Ca2MnNi3As4 in P-4m2 by r²SCAN => site moments (Mn) 3.74 μB